Simulation summary

[RPBE] titanium substituted for silicon at the coincidence interface between silicon-terminated CoSi2(111) and tantalum-terminated WC-structured TaN(0001), 1 solute per 0.86 nm², 7:12 surface unit cell match, twist angle 10.9°, TaN strain -2.2% and -2.2% (remark: not checked against measurements; an idealized interface, with no sites tried inside the TaN): segregation energy from a substitutional site in bulk CoSi2 (negative if bound) (most stable site) = -0.55 eV